Task: estimate the MACE-MPA-0 (machine-learned potential) result for Cl at the O position in rutile SnO$_2$ (space group P4$_2$/mnm) (-0.8% biaxial strain in the (001) plane, 1/16 doping).
Answer: ΔE$_{sub}$ 3.86 eV

Task: estimate the PW91 result for Cl at the N position in osbornite (TiN) (1 of 16 replaced) (remark: doubtful: it includes the strain energy of another functional's geometry).
Answer: ΔE$_{sub}$ 3.86 eV

Q: What does PBE give for a substitutional Se atom in S (space group P3$_1$21) (1 of 27 replaced)?
A: The ΔE$_{sub}$ is 0.10 eV.

Q: What does PET-OMAD-S (machine-learned potential) give for Si substituting for Al (next to 11 Al, 2 Cu and 2 Ir) in IrPtCu2Al8 (space group C222) (1 in 24)?
A: The ΔE$_{sub}$ is 0.16 eV.